Calculated properties

An In atom (bonded to 5 O at 2.06 to 2.28 Å) (the lower in coupling of 2 such) in amorphous In2O3 (defect-free, quenched sample 4) was studied in r²SCAN with semicore states (remark: such values missed their lab check, which had only other elements; a learned potential made the glass), where its ¹¹⁵In C_Q equals -100 MHz.
Within rev-vdW-DF2, Al(N(CH3)2)3F/γ-TiAl(110) (Al-terminated) is found to have a shortest bond from adsorbate Al to surface Al of 3.08 Å, a smallest bond length between N of the adsorbate and Al of the surface of 2.04 Å, a length of the longest Al-N bond within the adsorbed species of 2.00 Å, a length of the longest C-N bond within the adsorbed species of 1.50 Å and a d_Al–F of the adsorbed species of 1.70 Å.
Within optB88-vdW//rev-vdW-DF2, the reaction CCHCHCO* + O* → CCCHCO* + OH* on Mo(110) (remark: the same calculation in rev-vdW-DF2 missed its lab check) is found to have a ΔE‡ from the separately adsorbed reactants of 2.08 eV.
cleavage of the SbBr3–O bond in gas-phase SbOBr3 was studied in ωB97M-V//ωB97X-D3(BJ) (remark: not checked against measurements), where its bond cleavage energy at 0 K equals 2.27 eV.
Within rev-vdW-DF2 with HSE06 band edges, Al-site Pb (PbAl) in zinc blende AlAs (μi = μi(pure element) for every species) (remark: not checked against measurements) is found to have a defect formation energy at mid-gap of 2.01 eV and an equilibrium charge state for a mid-gap Fermi level of 1 e.
Within HISS, oxygen interstitial (O_i) in a-In-Ga-Zn-O with In:Ga:Zn = 2:1:1 (at a site where it rests at charge 0 as a peroxide ion, with O bonded to In at 2.25 Å, In at 2.38 Å, In at 2.43 Å, and O bonded to In at 2.27 Å, Ga at 2.34 Å, In at 2.47 Å) (remark: a learned potential made the glass; not checked against measurements, and a related check on crystals missed; one site in one model; includes a lasting rearrangement of the glass) is found to have a charge-state transition level (0/−2) under the CBM of 1.26 eV and a charge-state transition level (0/−2) referenced to the VBM of 1.99 eV.
Within rev-vdW-DF2, ZnCl2 adsorbed on Ir(111) is found to have a change in zero-point energy upon adsorption of 0.01 eV, a Bader charge on the adsorbate (net) of -0.05 e, a work-function difference between the surface with and without the adsorbate, one adsorbate per 1.03 nm² of -0.25 eV and a highest harmonic wavenumber of the adsorbate of 295 1/cm.
Within HSE06, S on O's site in InGaZnO4 [P2/m] (Ga and Zn ordered in rows, charge +1, spin 1/2, on the O site with 2 Ga and 2 Zn at a mean 2.03 Å, about Cs symmetry, nucleus: O with 1 Ga at 1.87 Å and 2 Zn at 1.99 to 2.00 Å, 2.78 Å from the atom with the most spin, mean of 2 alike) (remark: this charge is never the stable one) is found to have an isotropic part of the ¹⁷O hyperfine tensor of -29.3 MHz, an anisotropic ¹⁷O hyperfine coupling constant b (A∥ = a + 2b) of -15.7 MHz, a nuclear quadrupole coupling constant of ¹⁷O of 3.56 MHz, a nuclear quadrupole coupling asymmetry η of 0.66, a local spin population from Voronoi analysis of 0.092 electrons and an integrated s spin density inside the atomic PAW sphere of 0.004 electrons.
Within transition-state theory on HSE06-D3(BJ)//r²SCAN+rVV10, tricarbonyl(trimethylenemethane)ruthenium adsorbed on a full inhibitor layer of acetic acid (bound by AcOH + OH* → C2H3O2* + H2O; 5.4 per nm²) on amorphous Al2O3 with 7.2 OH per nm² (1.11 nm² cell, gas at 10 Pa) (remark: not checked against measurements; one patch of a glass that a learned potential made; the reference layer relaxed to a lower form; the slab has a lower form; with estimated vibrations) is found to have a log10 of the equilibrium fractional coverage of the molecular (non-dissociated) precursor state at 250 °C, ignoring its reactions of -9.5.
GaN [#186] (wurtzite, uniaxial strain perpendicular to the (10-10) plane, in-plane lattice parameters fixed) was studied in PBEsol, where its true stress at 1.2% elongation equals 4.08 GPa, its true stress at 3% elongation equals 9.84 GPa, its true stress at 6% elongation equals 18.5 GPa, its true stress at 9% elongation equals 25.8 GPa, its true stress at 12% elongation equals 31.7 GPa and its true stress at 15% elongation equals 35.4 GPa.
Within HSE06 on r²SCAN+rVV10 geometries, polar o-Hf0.5Zr0.5O2 with 3.12% of the cations replaced by Sr and 1.56% of the O sites left vacant as compensation ((001)-oriented film at +2% biaxial strain, single Zr16Hf15SrO63 special quasirandom structure) (remark: not checked against measurements) is found to have a computed VBM–CBM gap (counting any defect levels) of 5.03 eV.
Within transition-state theory on rev-vdW-DF2//r²SCAN+rVV10, the reaction O-Hf(C5H5)(NMe2)2* + H2O2 → O-Hf(C5H5)(NMe2)(OOH)* + HNMe2 (co-reactant's ligand exchange; following O-H* + HfCp(NMe2)3 → O-Hf(C5H5)(NMe2)2* + HNMe2; the grafted Hf is bonded to one O of the surface) on α-cristobalite SiO2(101) surface with a single-silanol density of 4.9 nm⁻² (A = 1.63 nm² per surface cell) (remark: r2SCAN+rVV10 missed its lab check on barriers; a barrierless path may exist) is found to have a log10 r (r in s⁻¹ per free site), from the gas phase at 1 Torr and 100 °C of 4.9, a log10 r (r in s⁻¹ per free site), from the gas phase at 1 Torr and 200 °C of 3.9, a log10 r (r in s⁻¹ per free site), from the gas phase at 1 Torr and 300 °C of 3.3, a log10 r (r in s⁻¹ per free site), from the gas phase at 1 Torr and 400 °C of 2.8, a log k (base 10, s⁻¹) referenced to the adsorbed state, T = 100 °C of 8.0 and a log k (base 10, s⁻¹) referenced to the adsorbed state, T = 200 °C of 8.9.
Within PBE0-D3(BJ)//ωB97X-D3(BJ), the gas-phase ion-pair formation e⁻ + GaMe2F → GaMe2⁺ + F⁻ + e⁻ (remark: not checked against measurements) is found to have a thermodynamic threshold (T = 0 K) of 8.35 eV.
Within HSE06 on r²SCAN geometries, an In atom (bonded to 6 O; 3.06 Å from the defect) at interstitial H (charge -1; as H on metal; nearest metals In at 1.9 Å, Ga at 2.4 Å, In at 2.6 Å, Ga at 2.9 Å and In at 3.0 Å) in amorphous ternary oxide containing indium and gallium in a mole ratio of 2 to 1 (remark: such values missed their lab check, which had only other elements; a learned potential made the glass; usually not the lowest form at this charge) is found to have a ¹¹⁵In C_Q of -368 MHz.
gaseous Zr(MeCp)2(OMe)⁻ (anion of: methoxobis(methylcyclopentadienyl)zirconium) was studied in ωB97M-V//ωB97X-D3(BJ) (remark: more diffuse functions might bind the anion more), where its ground state multiplicity M equals 1.
an isolated pair of neutral Pt and Pb atoms (lowest electronic state found, relative to the separate atoms) was studied in scalar-relativistic r²SCAN (remark: not checked against measurements; lacks spin-orbit coupling, which matters here), where its interaction energy ΔE_int at 1.2 Å equals 159.8 eV, its interaction energy ΔE_int at 1.3 Å equals 103.5 eV, its interaction energy ΔE_int at 1.4 Å equals 66.76 eV, its interaction energy ΔE_int at 1.5 Å equals 42.07 eV, its interaction energy ΔE_int at 1.6 Å equals 25.24 eV and its interaction energy ΔE_int at 1.8 Å equals 6.899 eV.
SiH2(NHtBu)2 adsorbed on bare C54-TiSi2(001) (intact molecule, surface coverage 0.64 nm^-2) was studied in optB88-vdW (remark: the slab relaxes otherwise than in r2SCAN+rVV10; the thin slab distorts; the surface is metastable, as it has a lower form; at best metastable, as a reacted form is lower in r2SCAN+rVV10), where its shortest H_ads–Ti_surf bond distance equals 1.92 Å.
Within PBE0-D3(BJ), the gas-phase reaction Nb(NtBu)(OEt)3 → Nb(NtBu)(OEt)2 + OEt is found to have a R(Nb-O_LG) in the reactant, LG = leaving group of 1.902 Å, a total WMBO to the leaving ligand of 0.90, a relaxed stretching force constant of the bond being broken of 357 N/m, a total Bader charge of the departing ligand in the reactant complex of -0.60 e and an electronic dissociation energy to unrelaxed fragments of 469 kJ mol⁻¹.
Within scalar-relativistic r²SCAN, a neutral Cl atom interacting with a neutral Bi atom in vacuum (lowest state found, repulsive part of V(R), classical collision of moving Cl with stationary Bi, lab-frame projectile energy) (remark: not checked against measurements) is found to have a Sn at 117 eV of 140 eV Å², a Sn at 351 eV of 255 eV Å², a Sn at 1170 eV of 450 eV Å² and a Sn at 3509 eV of 685 eV Å².
wurtzite GaN with 25% Yb on the cation sublattice (stress-free, Ga36Yb12N48 SQS supercell, one configuration) was studied in r²SCAN+rVV10, where its average Born dynamical charge of Ga transverse to the c axis equals 2.69 e, its mean Z*∥(Ga), parallel to c equals 2.78 e, its average Born dynamical charge of Yb transverse to the c axis equals 2.92 e, its mean Z*∥(Yb), parallel to c equals 3.28 e, its average Born dynamical charge of N transverse to the c axis equals -2.75 e and its mean Z*∥(N), parallel to c equals -2.90 e.
Within HSE06, Sc-site Re (ReSc) in ordered Sc0.125Al0.875N [#8] (atomically ordered alloy) is found to have a minimum stable charge q_min of -2 e.
The reaction AlMe3 → C3H8Al* + H* (by C-H scission; AlMe3 = trimethylaluminium) at a full inhibitor layer of (dimethylamino)trimethylsilane (bound by SiMe3(NMe2) → SiC5H14N* + ½ H2; 1.9 per nm²) on clean ruthenium (0001) surface (A = 1.57 nm² per cell) was studied in rev-vdW-DF2//r²SCAN+rVV10 (remark: not checked against measurements; from a constrained structure, not a true saddle; the inhibitors move aside, over an unknown barrier; the top may be a constrained point on the way into the layer), where its apparent activation energy relative to the separated reactants equals 0.03 eV and its change in transition-state energy on inhibition, inhibited minus uninhibited, most favourable site on each surface equals 1.32 eV.
A C atom (bonded to 3 H and O; one of 4 alike) of intact adsorbed Hf(OMe)4 on amorphous HfO2 with 6.7 OH groups/nm² (coverage = 0.84/nm2) was studied in r²SCAN ΔSCF on r²SCAN+rVV10 geometries (remark: not checked against measurements; one small patch, and a learned potential made the glass), where its C 1s binding energy shift relative to C bonded to 3 H and O in gas-phase Hf(OMe)4 equals -1.32 eV, its initial-state part of the C 1s shift (relative to C bonded to 3 H and O in gaseous Hf(OMe)4) equals -0.01 eV and its final-state (screening) part of the C 1s shift (relative to C bonded to 3 H and O in gaseous Hf(OMe)4) equals -1.31 eV.
Within harmonic transition-state theory on RPBE//rev-vdW-DF2, I transfer from adsorbed cyclo[C(CH2CH3)(SiI3)CHCHCHCH] to the Si-terminated IrSi(011) surface (indexed with b < a < c) to form adsorbed cyclo[C(CH2CH3)(SiI2)CHCHCHCH] is found to have a log10 of the forward rate coefficient in s⁻¹ at 200 °C of 3.4, a log10 of the forward rate coefficient in s⁻¹ at 300 °C of 5.2, a log10 of the forward rate coefficient in s⁻¹ at 400 °C of 6.5, a 300 °C reverse rate constant per site at unit coverages, log10(k/s⁻¹) of -9.4 and a log10 of the probability of reaction per surface impingement from the gas at 300 °C of -15.2.
Fe on Ga's site in β-Ga2O3 [C2/m] (charge +1, spin 2, on the Ga site with 6 O at a mean 2.00 Å, about C1 symmetry, nucleus: Ga with 6 O at 1.92 to 2.15 Å, 3.11 Å from the atom with the most spin) was studied in HSE06 (remark: the ground state is unsure), where its ⁶⁹Ga quadrupolar coupling constant CQ equals 11.6 MHz, its nuclear quadrupole coupling asymmetry η equals 0.56, its local spin population from Voronoi analysis equals 0.003 electrons, its integrated s spin density inside the atomic PAW sphere equals 0.001 electrons and its site-projected net spin of p character (PAW sphere) equals 0.002 electrons.
Within LDA, Hf0.5Zr0.5O2, tetragonal, S.G. P42/nmc (epitaxial constraint: polar phase (111), biaxial strain -1%, orientation of lowest energy for this phase, 1 SQS, Hf16Zr16O64) (remark: the same calculation in r2SCAN+rVV10 missed its lab check) is found to have an energy relative to the polar orthorhombic Pca2_1 film of 35.0 meV per formula unit.
Within PBEsol on r²SCAN geometries, Ti impurity in HfN [#225] (chemical potentials bounded by the elemental phases or spontaneous vacancy formation, competing compounds not considered) (remark: the same calculation in r2SCAN missed its lab check) is found to have a Hf-rich equilibrium activation enthalpy of diffusion via V_Hf, with its most stable site as the zero of energy of 6.20 eV and an equilibrium Ea for Hf-vacancy-assisted diffusion from the ground-state site, N-rich of 4.30 eV.
Within r²SCAN+rVV10, tetragonal P42/nmc HfO2 with La and Nb substituting 6.25% and 6.25% of the cations, respectively (stress-free, Hf28La2Nb2O64 SQS supercell, one configuration) (remark: the tetragonal cell is distorted, and is tetragonal only on average) is found to have an average effective coordination number of La of 7.7, a mean bond length at La sites of 2.412 Å, an average effective coordination number of Hf of 6.6, a mean bond length at Hf sites of 2.137 Å, an average effective coordination number of Nb of 4.4 and a mean bond length at Nb sites of 1.922 Å.
Within transition-state theory on optB88-vdW//r²SCAN+rVV10 (no better than guessing on published processes), the initial uptake of tricarbonyl(trimethylenemethane)ruthenium after the inhibitor aniline (100 Pa; a full layer wherever it stays) on (100) face of Cu2O with 5.6 bridging OH groups per square nanometer, as a model of natively oxidized copper, against amorphous SiO2 with 4.1 OH groups per square nanometer (precursor gas at 10 Pa) (remark: r2SCAN+rVV10 missed its lab check on sticking probabilities; first steps on ideal surfaces, not a film's selectivity; one patch of a glass that a learned potential made; the reference surface relaxed to a lower form; the slab has a lower form; this approach missed its lab check on selectivity; uptake on oxidised Cu may be too low) is found to have a decimal log of the ratio of uptake rates on oxidized Cu and on SiO2 at 150 °C of -43.4.
Within rev-vdW-DF2, the SiH2OH/W(110) adsorption system is found to have a Bader charge on the adsorbate (net) of -0.49 e, a work-function difference between the surface with and without the adsorbate, one adsorbate per 1.14 nm² of -0.15 eV and a highest harmonic wavenumber of the adsorbate of 3718 1/cm.
Within DD-RSH-CAM, O-site F (FO) in rutile TiO2 (remark: this method missed its lab check on levels) is found to have a 300 K emission peak width (FWHM) for capture of a VBM hole by the 0 charge state of 0.77 eV.
an isolated pair of neutral Sc and Hg atoms (lowest electronic state found, spin-unrestricted) was studied in scalar-relativistic r²SCAN, where its total spin squared ⟨S²⟩ at an interatomic distance of 2.2 Å equals 3.76, its total spin squared ⟨S²⟩ at an interatomic distance of 2.4 Å equals 3.76, its total spin squared ⟨S²⟩ at an interatomic distance of 2.6 Å equals 3.76 and its total spin squared ⟨S²⟩ at an interatomic distance of 2.8 Å equals 1.33.